Calculated properties

compound  space group  system  theory  remark  result
InAlP$_{2}$ in the P-4m2 structure with 6.25% substitution of In by Ge (6.8×10²⁰ cm⁻³)  -  ordered alloy, neutral dopants in a periodic supercell, undoped r2SCAN lattice parameters, without SOC  r2SCAN  not checked against measurements  energy of the conduction valley at 0.21 along Γ→Z above the CBM, undoped host 0.134 eV; height of the R conduction valley above the conduction band minimum, undoped host 0.267 eV
SiClI$_{3}$(ads) → SiI$_{3}$(ads) + Cl(ads) on hexagonal MoSi$_{2}$(10-11) (Si termination)  -  -  optB88-vdW//rev-vdW-DF2  the same calculation in rev-vdW-DF2 missed its lab check; the surface itself rearranges  E$_{a}$ from the adsorbed reactant 0.87 eV; saddle-point energy with respect to the gaseous reactant 0.02 eV
the aqueous cleavage of the Si-O bond of Si(CH3)(OH)2-OSiH3 (a cluster model of a low-k organosilicate) by OH⁻  -  1 further explicit water, etchant at 1 mol/L, associative path  LC-ωPBE-D3(BJ)/SMD//B3LYP-D4  this method missed its lab check; the change with temperature is unreliable; with so few waters the barrier may be far off  log10 of the Eyring rate constant per bond (s⁻¹) at 80 °C and 1 M etchant 4.5
pyrrole adsorbed on bare monoclinic HfO2(-111)  -  non-dissociative adsorption, θ = 0.76 nm⁻²  r²SCAN+rVV10  -  shortest adsorbate–surface C–Hf distance 2.94 Å; minimum H-bond length, adsorbate N-H···O (H···acceptor distance) 1.74 Å; maximum change in N–H bond length upon adsorption 0.032 Å; maximum adsorption-induced C–C bond length change 0.016 Å; maximum change in C–N bond length upon adsorption -0.014 Å
dissociation of adsorbed SiCl$_{3}$CH$_{3}$ into adsorbed CH$_{3}$ and SiCl$_{3}$ on the Si-terminated Mo$_{5}$Si$_{3}$(110) surface  -  -  RPBE//rev-vdW-DF2  not checked against measurements  surface reaction energy ΔE, each adsorbate in its own cell 0.07 eV
2H-AlN  -  Al-site Sn, charge 0, spin 1/2, about Cs symmetry, nucleus: Al with 4 N at 1.89 to 1.90 Å, 5.22 Å from the atom with the most spin  HSE06  this charge is never the stable one; rough, as it's sensitive to the k-mesh; the isotropic part lacks core polarization  smallest-magnitude principal value of the ²⁷Al hyperfine tensor 9.49 MHz; ²⁷Al principal hyperfine constant A$_{ii}$ (middle in magnitude) 9.72 MHz; principal ²⁷Al hyperfine coupling of largest magnitude 10.6 MHz
(110)-oriented silicon in which every top surface atom carries one H atom  -  etch step (*Si)(*SiH)2Si• + CF4(g) → (*Si)(*SiH)2SiF + CF3(g) (the dangling bond taking F from CF4), simulation cell of 1.25 nm²  HSE06-D3(BJ)//r²SCAN+rVV10  its k-points omit Γ, so the gap may be too wide  lowest unoccupied energy level of the slab relative to vacuum after the reaction step and removal of any gaseous product -3.18 eV
bare (111)-oriented iridium surface  -  surface Ir atom (bonded to H and 9 Ir; level with the adsorbate-free surface's top heavy atom; one of 2 alike) beside reacted SiH2(NEt2)2 (split into C8H20N2Si (on Ir) and 2 × H (on Ir)), areal coverage of 0.63 per square nanometer  r²SCAN+rVV10  other products may be lower  Ir-H bond distance 1.93 Å; Ir-Ir bond length (min) 2.66 Å; d$_{max}$(Ir–Ir) 2.78 Å
reaction SiH3N(CH3)2* → N(CH3)2* + SiH3* on Ni-terminated δ-Ni2Si(100) (axes b < a < c) precovered with 5.7 Cl per nm²  -  in-plane cell area 1.05 nm²  rev-vdW-DF2  this method missed its lab check on clean surfaces' barriers; the layer rearranges into a higher form than its reference, and a lower one may exist; it may split as it lands  E$_{a}$ from the adsorbed reactant 0.71 eV
thermal ALD of CuAl2 on Al/Cu-terminated θ-CuAl2(101) from [Cu(Me-amd)]2, then AlCl3, then H2  -  doses: 10 Pa for 2 s then 100 Pa for 10 s then 100 Pa for 10 s, with 5 s purges, Me-amd: N,N'-dimethylacetamidinate  a mean-field microkinetic model on rev-vdW-DF2 (worse than guessing on published processes)  this model missed its lab check; growth from the precursor alone may be false; the precursor already loosens a ligand as it lands; the model has no sink for the precursor's carbon, so any that stays limits growth; saturation is unsure, as dense layers rebuild the surface; no growth of CuAl2, with solid C favoured; that may be false, as this functional puts deposition too far uphill; a gap in growth may be false, as a full layer can jam in the model  net growth per cycle of aluminum at a deposition temperature of 200 °C 0.00 atoms/nm²; net growth per cycle of copper at a deposition temperature of 200 °C 0.0060 atoms/nm²; net growth per cycle of aluminum at a deposition temperature of 300 °C 0.00 atoms/nm²; net growth per cycle of copper at a deposition temperature of 300 °C 0.048 atoms/nm²
AlH$_{2}$(CH$_{3}$)* fragmentation step giving AlH$_{2}$* + CH$_{3}$* on a RuAl(110) slab with an Al/Ru mixed termination  -  -  optB88-vdW//rev-vdW-DF2  this method puts whole depositions too far uphill; a bond is so stretched that an adsorbate may be little more than its pieces  surface reaction energy ΔE, each adsorbate in its own cell 0.85 eV
bare (111)-oriented palladium surface  -  C atom (in C6H18N3Ti; bonded to 3 H and N; one of 6 alike) of the adsorbed product of the step Ti(NMe2)4 → Ti(NMe2)3* + NMe2*, areal coverage of 0.95 per square nanometer  r²SCAN ΔSCF on r²SCAN+rVV10 geometries  not checked against measurements; the product may have lower forms  core-level C 1s binding-energy shift (relative to C bonded to 3 H and N in gaseous Ti(NMe2)4, a mean over 8 such atoms, after adding the adsorbate-free surface's work function) -0.26 eV; initial-state part of the C 1s shift (relative to C bonded to 3 H and N in gaseous Ti(NMe2)4, a mean over 8 such atoms, after adding the adsorbate-free surface's work function) 1.90 eV; final-state (screening) part of the C 1s shift (relative to C bonded to 3 H and N in gaseous Ti(NMe2)4, a mean over 8 such atoms, after adding the adsorbate-free surface's work function) -2.16 eV
interstitial O in non-crystalline In-Zn oxide of metal ratio In:Zn = 1:3  -  site where the 0 charge state forms a peroxide anion, one O coordinated to three Zn at 1.98, 2.04 and 2.42 Å, the other to two Zn at 1.98 and 2.04 Å  HSE06  a learned potential made the glass; not checked against measurements, and a related check on crystals missed; a single hole may be bound too weakly; one site in one model; includes a lasting rearrangement of the glass  (−/0) thermodynamic transition level below the conduction band edge 0.01 eV; (−/0) thermodynamic transition level above the valence band edge 2.07 eV
second intermediate in the aqueous cleavage of the Si-N bond of Si(OSiH3)2(NH2)-NHSiH3 (a cluster model of silicon oxynitride) by HF with H3PO4  -  3 further explicit waters, etchant at 1 mol/L, its parts already together, associative path; at this point: adduct  B3LYP-D4/C-PCM  -  d(Si–N) for the bond to the leaving group 1.965 Å
methylated silica glass (SiCOH) with equal numbers of methyl groups and Si atoms (simulation cell Si$_{22}$C$_{22}$O$_{33}$H$_{66}$)  -  reaction Si-CH3 + CH3OH → Si-OCH3 + CH4 of one molecule with one Si-CH3 bond, one bond chosen as representative, 1.84 Å long, coordination 3 O + 1 C at the attacked Si and 3 H + 1 Si at the leaving C, angles to the bond at that C 110°, 111°, 113°  rev-vdW-DF2 on r²SCAN+rVV10 geometries  the same calculation in r2SCAN+rVV10 missed its lab check on reaction energies; the glass is a bond-switching model  reaction energy (relative to the gas-phase molecule and pristine glass, by-product in the gas phase, negative if exothermic) -1.14 eV
slab model of the tetragonal Hf$_{0.5}$Zr$_{0.5}$O$_{2}$ (001) surface (P42/nmc, free-standing, 2 cation layers)  -  3.6 x 3.6 x 5.2 Å reference cell for hkl, interleaved Hf and Zr planes, top and bottom surfaces each with 2 H$_{2}$O adsorbed per 26 Å² cell  r²SCAN on r²SCAN+rVV10 geometries  not checked against measurements; it may have no barrier to the lower form; sensitive to the arrangement of H; only metastable  absolute difference in E$_{vac}$ between the top and bottom surfaces 0.51 eV
H abstraction from (CH$_{3}$)$_{3}$CNH$_{2}$* to give CH$_{3}$C(CH$_{2}$)(CH$_{3}$)NH$_{2}$* and H* on Mo(110) bearing 1.7 PhEt per nm²  -  1.75 nm² cell, PhEt: ethylbenzene  optB88-vdW//rev-vdW-DF2  the same calculation in rev-vdW-DF2 missed its lab check on clean surfaces' barriers; the layer rearranges into a higher form than its reference, and a lower one may exist; the search may have missed a lower arrangement of the layer  E$_{a}$ from the adsorbed reactant 1.00 eV
transition state of the gas-phase protolysis Rh(MeCp)(chd) + HI → Rh(chd)I + MeCpH  -  singlet path; MeCpH: 1-methylcyclopentadiene, chd: 1,3-cyclohexadiene  ωB97X-D3(BJ)  -  length of the forming H–C bond 1.36 Å; MBO of the forming H–C bond 0.45
hydroxylated (0001)-oriented wurtzite ZnO surface with 5.6 × 10¹⁴ bridging OH/cm²  -  band of the O-H stretch of weakly hydrogen-bonded OH bonded to three Zn (one mode per cell) at the reacting site after the step O-H* + SiMe3(NMe2) → O-SiMe3* + HNMe2, in-plane cell area of 1.1 nm²  rev-vdW-DF2  the slab has an unscreened polarization field; the product may have lower forms  bond length averaged over the stretching bonds 0.972 Å
surface reaction CH$_{3}$CCH$_{2}$_ads → CH$_{3}$CCH_ads + H_ads on Ti$_{5}$Si$_{3}$(0001), Si/Ti termination  -  -  optB88-vdW//rev-vdW-DF2  not checked against measurements; the program warned about an electronic state  surface reaction energy ΔE, each adsorbate in its own cell -1.92 eV
wurtzite GaN  -  pair made of a missing N atom and Ga-site Fe, total magnetic moment 4 μB for q = +2 and 5 μB for q = +1  r2SCAN  this method missed its lab check  (+/2+) thermodynamic transition level above the valence band edge 0.15 eV; (+/2+) thermodynamic transition level below the conduction band edge 2.22 eV
Br/Ag(111) with 3.5 Br atoms nm⁻² adsorbed on the originally clean surface  -  surface area of 0.86 nm² per cell  rev-vdW-DF2//r²SCAN+rVV10  r2SCAN+rVV10 missed its lab check on level shifts  Φ 5.43 eV; work function shift with respect to the unmodified surface 0.69 eV
the aqueous cleavage of the Si-N bond of SiF3-NHSi(OH)3 (a cluster model of silicon nitride) by F⁻  -  3 further explicit waters, etchant at 1 mol/L, associative path  PBE0-D3(BJ)/SMD//B3LYP-D4  this method missed its lab check  G(INT3, adduct) − G(separated reactants) at 25 °C -51.5 kJ/mol; ΔG(isolated reactants → Si–N cleavage TS4) at 25 °C -35.4 kJ/mol; ΔG of the product complex vs. separated reactants (25 °C) -53.9 kJ/mol
initial complex formed by WOF$_{4}$ and SiH$_{2}$Cl$_{2}$ en route to WO(SiHCl$_{2}$)F$_{3}$ and HF via gas-phase silylation  -  singlet state  ωB97M-V//ωB97X-D3(BJ)  not checked against measurements  enthalpy relative to the separated reactants at 298 K -29.2 kJ/mol
near-interfacial V_O defect with one Se atom added, a-Al$_{2}$O$_{3}$ on a-InGaZnO$_{4}$  -  at a depth of 0.2 Å in amorphous InGaZnO$_{4}$ from interface 1  HSE06  one site in one model; not checked against measurements  Se binding energy at fixed charge state q = 0 (free-atom reference, positive = bound) 2.09 eV
H-passivated Si(110)  -  reaction H* + H* → H2(g) (recombinative desorption) at two top atoms that face each other across a trough (Si-H and Ge-H), A = 1.25 nm² per surface cell  RPBE//r²SCAN+rVV10  r2SCAN+rVV10 missed its lab check on barriers  barrier height 1.99 eV; reverse activation energy from the adsorbed products 0.25 eV
substitutional Sc at the Co site 0.1 Å below the Co/Si-terminated CoSi(100) surface  -  off-site relaxation of Sc  r²SCAN+rVV10 on rescaled rev-vdW-DF2 geometries  the same calculation in rev-vdW-DF2 missed its lab check on pure metals; the slab may have a lower magnetic state  energy of segregation from the corresponding site 4.3 Å deep to this site (negative if favorable) -2.93 eV
single Au adatom on Ru(0001) with both in-plane lattice constants reduced by 1.5%  -  -  transition-state theory on PBEsol with r²SCAN+rVV10's prefactor  not checked against measurements; only a scale, as the barrier is under 3 kT  hop frequency per pathway in the easiest direction at 250 °C 9.2e+10 s⁻¹; hop frequency per pathway in the easiest direction at 400 °C 1.6e+11 s⁻¹
zinc blende GaAs  F-43m  pair made of Ga-site Be and an As antisite on the Ga site, charge +1, Cs symmetry, local vibrational mode: the 3rd highest of 3  r2SCAN  -  kinetic energy distribution (KED) fraction for the Be atom in the defect 0.93; fractional contribution to the kinetic energy of the mode from one arsenic atom located 2.35 Å from the defect beryllium 0.03; fractional contribution to the kinetic energy of the mode from one arsenic atom located 2.31 Å from the defect beryllium 0.03; vibration angle of the defect's Be atom from a ⟨110⟩ direction 14 deg
GaMe3 adsorbed on Ge(110), with one H on each top Ge atom  -  non-dissociative adsorption, θ = 0.74 nm⁻²  r²SCAN+rVV10  -  surface deformation energy 0.01 eV; adsorbate contribution to the deformation energy 0.04 eV; adsorbate-surface interaction energy relative to the deformed fragments -0.49 eV; E$_{ads}$,nl (nonlocal dispersion part of the adsorption energy) -0.26 eV
one Cl atom replacing one O atom in amorphous In-Zn oxide (In:Zn atomic ratio 1:5)  -  at an O site with original Zn–O bond lengths of 1.96, 1.99, 2.01 and 2.09 Å  DD-PBE0  a learned potential made the glass; not checked against measurements; one site in one model; one of its charges may have a lower form; the ion has left its site, so it's more like an interstitial near a neutral vacancy; includes a lasting rearrangement of the glass  (−/+) thermodynamic transition level below the conduction band edge -0.96 eV
Ge dangling bond (backed by two Si and one Ge) with added OH near the interface of SiO2 on relaxed Si0.25Ge0.75(001)  -  at a depth of 0.9 Å in the Si$_{0.25}$Ge$_{0.75}$ from interface 1  HISS  one site in one model; the site was built around H, so may be tight; a lower structure may be missing; not checked against measurements  passivation energy relative to molecular O$_{2}$ and H$_{2}$, E$_{F}$ at Si$_{0.25}$Ge$_{0.75}$ mid-gap, negative when exothermic -3.64 eV; energy of passivation by H$_{2}$O with release of 1/2 H$_{2}$ (exothermic if negative), Fermi level at mid-gap of Si$_{0.25}$Ge$_{0.75}$ -0.88 eV